DFT results

[r2SCAN+rVV10//rev-vdW-DF2] CCHC* on Co(0001) (remark: the same calculation in rev-vdW-DF2 missed its lab check): E_f (vs. CH4(g), H2(g)) = 5.08 eV
[r2SCAN with spin–orbit coupling] Ba2Cd3Bi4 in Cmce, r2SCAN structure, axes a < c < b (remark: without dispersion, so weakly bound layers or chains may lie too far apart): ballistic-limit conductance per cross-sectional area, current crossing the (111) plane = 0.212 ×10¹⁵ S/m²